Calculated properties

Formula  Case  Functional  Bader charge of C (ground state) [e]  Bader charge of C (with the core hole, counting its charge) [e]  Adsorbate's gain of Bader electrons with the core hole (which overstates the charge transfer)
(2×2)-O_fcc/Ir(111) at θ_O = 0.25  C atom (bonded to 2 H, O and C) of intact adsorbed EtOH, areal coverage of 0.98 per square nanometer  r2SCAN on r2SCAN+rVV10 geometries  0.41  -0.63  0.32